DFT-r2SCAN gives Zr3Ir2Au3 in P-62m an absorption cross section per unit volume of a small sphere in water from 400 to 700 nm of 14 μm²/μm³ and an absorption cross section per unit volume of a small sphere in water from 700 to 1350 nm of 5.0 μm²/μm³. DFT-r2SCAN gives tetragonal LuNi₂Si₂ in I4/mmm, tetragonal an absorption cross section per unit volume of a small sphere in water from 400 to 700 nm of 22 μm²/μm³ and an absorption cross section per unit volume of a small sphere in water from 700 to 1350 nm of 6.3 μm²/μm³. DFT-r2SCAN gives HfCuAl5 in P4/mmm an absorption cross section per unit volume of a small sphere in water from 400 to 700 nm of 13 μm²/μm³ and an absorption cross section per unit volume of a small sphere in water from 700 to 1350 nm of 4.8 μm²/μm³. DFT-r2SCAN gives orthorhombic FeNi in Pmma, orthorhombic an absorption cross section per unit volume of a small sphere in water from 400 to 700 nm of 12 μm²/μm³ and an absorption cross section per unit volume of a small sphere in water from 700 to 1350 nm of 5.6 μm²/μm³. DFT-r2SCAN gives orthorhombic MnNiPdPt in Pmmm, orthorhombic an absorption cross section per unit volume of a small sphere in water from 400 to 700 nm of 12 μm²/μm³ and an absorption cross section per unit volume of a small sphere in water from 700 to 1350 nm of 5.3 μm²/μm³. DFT-r2SCAN predicts that Pt2Cu3Au2 in C2/m has an absorption cross section per unit volume of a small sphere in water from 400 to 700 nm of 19 μm²/μm³ and an absorption cross section per unit volume of a small sphere in water from 700 to 1350 nm of 4.1 μm²/μm³. r2SCAN+rVV10 predicts that rhombohedral SrLa₄Y₃Te₈ in R3̄m, rhombohedral has an absorption cross section per unit volume of a small sphere in water from 400 to 700 nm of 18 μm²/μm³ and an absorption cross section per unit volume of a small sphere in water from 700 to 1350 nm of 24 μm²/μm³. DFT-r2SCAN predicts that hexagonal SrCaGa₂Sn₂ in P6₃/mmc, hexagonal has an absorption cross section per unit volume of a small sphere in water from 400 to 700 nm of 14 μm²/μm³ and an absorption cross section per unit volume of a small sphere in water from 700 to 1350 nm of 3.4 μm²/μm³.